First-principles data

AuIn (P4/mmm), (110) surface plane, thickness t = 13.4 Å by revPBE => average DOS within approximately ±0.2 eV of the Fermi level 0.353 states/eV per atom
B20 MnSi (P213) by DFT-LDA => average DOS within approximately ±0.2 eV of the Fermi level 0.691 states/eV per atom, spin polarization P close to the Fermi level -38.79 %, largest local magnetic moment (spin contribution) 1.115 μ_B; vs experimental value: ordered moment = 0.4 μB (B20, for Mn, approximate, low-temperature helical phase)